{"compound": "beta1-AlCu3", "space_group": "Fm-3m, #225", "method": "PBE", "cell length a [Å]": 5.859, "volumetric mass density [g/cm³]": 7.187, "average nearest-neighbor distance [Å]": 2.537, "experimental value": "a = 5.84 Å (DO_3)"}
{"compound": "Cs4Cu6Te5", "space_group": "P31m", "system": "+0.8% biaxial strain in the (11-20) plane", "method": "PBE", "cell length a [Å]": 10.73, "c [Å]": 6.290, "volumetric mass density [g/cm³]": 4.149, "average nearest-neighbor distance [Å]": 2.824, "shortest Te–neighbor distance in the first coordination shell [Å]": 2.453, "longest Te bond length in the first coordination shell [Å]": 2.477}